* α-cristobalite SiO2(101) with 4.9 single silanols per nm², surface O atom (bonded to Si, and to W of the adsorbate; 0.4 Å below the adsorbate-free surface's top heavy atom) beside the adsorbed product of the step O-W(NtBu)2(NMe2)* + H2O → O-W(NtBu)2(OH)* + HNMe2 (earlier: W(NtBu)2(NMe2)2 binds at O-H and loses NMe2 as HNMe2), coverage 0.61 per nm²: r²SCAN ΔSCF on r²SCAN+rVV10 geometries (remark: its lab check passed, but had no case like this; the product may have lower forms) oxygen 1s ionisation energy referred to the adsorbate-free surface's vacuum level after calibration against a single measured line 537.12 eV, binding energy offset of the oxygen 1s photoemission peak from the substrate's own peak -0.86 eV, initial-state contribution to the substrate-referenced oxygen 1s binding-energy shift -0.04 eV, O 1s XPS shift due to final-state effects, measured from the substrate's own peak -0.82 eV
* non-crystalline HfO₂ carrying 6.7 OH per nm² of surface, O atom (bonded to H and C, and to Hf of the surface) of intact adsorbed CF3COOH, θ = 0.84 nm⁻²: r²SCAN ΔSCF on r²SCAN+rVV10 geometries (remark: its lab check passed, but had no case like this; one small patch, and a learned potential made the glass; at best metastable, as a reacted form is lower; a bond of the surface opens) oxygen 1s ionisation energy referred to the adsorbate-free surface's vacuum level after calibration against a single measured line 537.62 eV, binding energy offset of the oxygen 1s photoemission peak from the substrate's own peak 3.27 eV, initial-state contribution to the substrate-referenced oxygen 1s binding-energy shift 2.02 eV, O 1s XPS shift due to final-state effects, measured from the substrate's own peak 1.25 eV
* non-crystalline Al₂O₃ carrying 7.2 OH per nm² of surface, surface O atom (bonded to H and 2 Al; donating an H bond to O; 2.6 Å below the adsorbate-free surface's top heavy atom) beside intact adsorbed HfI4, θ = 0.90 nm⁻²: PBEsol ΔSCF on r²SCAN+rVV10 geometries (remark: its lab check passed, but had no case like this; one small patch, and a learned potential made the glass; the surface is metastable, as it has a lower form; a bond of the surface opens) oxygen 1s ionisation energy referred to the adsorbate-free surface's vacuum level after calibration against a single measured line 537.60 eV, binding energy offset of the oxygen 1s photoemission peak from the substrate's own peak 1.56 eV